Simulation summary

CCSD(T)//ωB97X-D3(BJ) run on the gas-phase ion-pair formation e⁻ + SiEt(NMe2)2 → Si(NMe2)2⁺ + C2H5⁻ + e⁻ (remark: not checked against measurements) finished: Eth (thermochemical, 0 K) = 9.31 eV
HSE run on zincite (ZnO), C_{O} center, net spin moment: 2 μB for charge 0, 1 μB for charge -1 (remark: such values missed their lab check) finished: relaxation energy in charge state 0, from the equilibrium geometry of charge state -1 = 0.73 eV, Huang–Rhys factor S for relaxation in charge state 0 from the geometry of charge state -1 = 25, effective phonon energy ħΩ in charge state 0, along the 0/-1 configuration coordinate = 23 meV, relaxation energy in charge state -1, from the equilibrium geometry of charge state 0 = 0.72 eV, Huang–Rhys factor S for relaxation in charge state -1 from the geometry of charge state 0 = 24, effective phonon energy ħΩ in charge state -1, along the 0/-1 configuration coordinate = 24 meV
optB88-vdW//rev-vdW-DF2 run on the reaction Ru(CH2CHCHCH2)(PhEt)* → Ru(cyclo[C(CHCH3)CHCHCHCHCH])(CH2CHCHCH2)* + H* on Ru(0001) precovered with 7.5 NH per nm², 1.59 nm² cell, PhEt: ethylbenzene (remark: the same calculation in rev-vdW-DF2 missed its lab check on clean surfaces' barriers; the layer has a lower arrangement that the search missed) finished: saddle-point energy with respect to the gaseous reactant = -0.88 eV, change in transition-state energy from the clean surface, with both energies relative to the gas = 1.86 eV
DD-r2SCAN + one-dimensional multiphonon theory with HSE06 coupling run on zinc-blende InP (space group No. 216), Cr_{In} center, net spin moment: 2 μB for charge +1, 3 μB for charge 0 (remark: may be a broken-symmetry spin state; such values missed their lab check badly, and real capture can be far faster) finished: hole trapping cross-section at 300 K, direct multiphonon mechanism, trap charge 0 before capture = 1.3e-14 cm²
HSE run on H interstitial defect in the vicinity of the orthorhombic HfO2(100)/a-SiO2 interface, 1.8 Å from interface 1 in a-SiO2, bonded to 1 O for q = +1 and to 1 Si for q = -1 (remark: one site in one model) finished: net spin moment, q = -1 = 0.00 Bohr magnetons, shortest bond distance from the H atom, to a neighbouring Si, charge state -1 = 1.469 Å, IAO partial charge on H (charge state -1) = -0.17 e
optB88-vdW//rev-vdW-DF2 run on reaction MoCp(NO)* → Mo(Cp)* + NO* on Mo(111) (remark: the same calculation in rev-vdW-DF2 missed its lab check; only an estimate, as no saddle converged) finished: forward barrier Ea,fwd, referenced to the adsorbed reactant = 0.33 eV
transition-state theory on HSE06-D3(BJ)//r2SCAN+rVV10 run on amorphous SiO2 with 4.1 OH per nm², reaction O-H* + O-Ni(C5H5)* → (O)2Ni* + CpH (later ligand exchange; following O-H* + NiCp2 → O-Ni(C5H5)* + CpH; the grafted Ni is bonded to one O and one OH of the surface), 1.45 nm² cell (remark: r2SCAN+rVV10 missed its lab check on barriers; a higher saddle may lie on the way; a lower path may exist; one patch of a glass that a learned potential made; the products lie above the transition state) finished: log₁₀ of the first-order rate constant for barrier crossing at 100 °C, in s⁻¹ = -2.4, log₁₀ of the first-order rate constant for barrier crossing at 200 °C, in s⁻¹ = 0.8, log₁₀ of the first-order rate constant for barrier crossing at 300 °C, in s⁻¹ = 2.9, log₁₀ of the first-order rate constant for barrier crossing at 400 °C, in s⁻¹ = 4.4
B3LYP-D4/C-PCM run on second intermediate in the aqueous cleavage of the Si-P bond of Si(OH)3-PH2 (a cluster model of phosphorus-doped silicon) by F⁻, 3 further explicit waters, etchant at 1 mol/L, associative path; at this point: with the bond broken and a new group on the center finished: interatomic distance r(Si-P) for the bond to the departing group = 3.948 Å, length of the new Si-F bond = 1.617 Å, angle between the newly bound group and the leaving group at the reaction center = 152 degrees
RPBE ΔSCF on r2SCAN+rVV10 geometries run on clean Cu(111), C atom (in C2H5; bonded to 2 H and C, and to 2 Cu of the surface) of the adsorbed product of the step ZnEt* → Zn* + Et* (earlier: ZnEt2 dissociates at its bond to Et), areal coverage of 1.14 per square nanometer (remark: its lab check passed, but had no case like this; the product may have lower forms) finished: C 1s core-level binding energy relative to EF (calibrated against one experimental peak) = 283.58 eV
r²SCAN run on amorphous In-Zn oxide (In:Zn = 2:1), Zn atom (bonded to 4 O; 2.19 Å from the defect) at an O vacancy holding two H (charge +2; as one H on metal and a hydroxyl; the missing O was bonded to 2 In and 2 Zn; nearest metals Zn at 2.2 Å, In at 2.2 Å, Zn at 2.3 Å, In at 2.6 Å and In at 2.9 Å) (remark: such values missed their lab check; a learned potential made the glass; includes a lasting rearrangement of the glass) finished: C_Q (e²qQ/h) of ⁶⁷Zn = 22.3 MHz, electric field gradient asymmetry parameter = 0.89
rev-vdW-DF2 run on reaction Al(EtCp)(CH3)* → Al(EtCp)* + CH3* on Al-terminated Ni2Al3(10-11) (remark: this method puts whole depositions too far uphill; an adsorbate's ring lies on the surface, and has nearly left its metal) finished: energy of reaction with all species adsorbed separately = -0.39 eV
RPBE//r2SCAN+rVV10 run on partially Cl-substituted Ge(100)-(2×1):H (one H per dimer atom, 4.7 H nm⁻² exchanged for Cl), removal of one surface atom as GeCl2(g), 1.28 nm² slab cell (remark: not checked against measurements; an upper bound) finished: removal energy at the easiest site found, with any ligands taken from the surface = 1.93 eV
HSE06-D3(BJ)//r2SCAN+rVV10 run on NH2/NH-terminated a-Si3N4 (4.3 NH2 nm⁻², 4.3 NH nm⁻²), etch step (*N)3Si(OH) + H2O(g) + H2O(g) → (*N)2Si(OH)2 + *NH + H2O(g) (H2O breaking the Si-N back bond, with a second H2O as the proton's relay), Si center, neighbors before reaction O (1.65 Å), N (1.73 Å), N (1.78 Å) and N (1.79 Å), scission of the 1.78 Å bond, 1.16 nm² cell (remark: r2SCAN+rVV10 missed its lab check on barriers; a higher saddle may lie on the way; its edge-sharing tetrahedra may be unusually reactive; one patch of a glass that a learned potential made; one site of one small amorphous model; the surface is metastable, as it has a lower form) finished: barrier height ΔE‡ above the adsorbed pre-reaction complex = 1.77 eV, ΔETS vs. isolated reactants = 0.34 eV, activation energy of the reverse reaction starting from the adsorbed products = 0.92 eV
rev-vdW-DF2 run on clean rutile SnO2(110), ordered monolayer of the thiol C6HF5S (R-SH → RS* + H*, R = pentafluorophenyl, H* on a surface anion), 2-molecule cell, 1.86 molecules/nm² (remark: this kind of calculation missed its lab check; sensitive to the slab's thickness; such tilts were far too large) finished: average tail tilt angle from the surface normal = 66 degrees
r2SCAN+rVV10//rev-vdW-DF2 run on reaction Ti(CH3CH(CH3)O)3* → TiO(CH3CH(CH3)O)2* + CH3CHCH3* on N/Ti-terminated TiN(100) (remark: the same calculation in rev-vdW-DF2 missed its lab check) finished: forward barrier Ea,fwd, referenced to the adsorbed reactant = 0.75 eV
HSE06-D3(BJ) run on (10-10) surface of AlN with one NH2 group bonded to each outermost aluminum and one hydrogen atom to each outermost nitrogen, band of the rock of NH2 bonded to Al (6 modes per cell) at the reacting site before the step N-H* + HfCl4 → N-HfCl3* + HCl, 0.9 nm² per periodic cell (remark: not checked against measurements; this method's intensities are noisy here, and weak ones by twofold or more) finished: infrared intensity I⊥ (per cell, field perpendicular to the surface plane) = 35 km/mol